Simulation summary

Crystal & Symmetry & System & Method & Remark & TS energy for H$_{2}$O bond scission calculated with the r2SCAN meta-GGA [eV] \\
\hline
Mn3CoB4 & Pm & (101) surface & r2SCAN & on the MnB side of (101), O next to Mn, H to B and Mn, at a higher saddle than the lowest, with the bond at 1.35 Å & 0.088 \\
Mn5B6 & Cmmm & (131) surface & r2SCAN & on (131), O next to Mn, H to B and Mn, at a higher saddle than the lowest, with the bond at 1.44 Å & 0.294 \\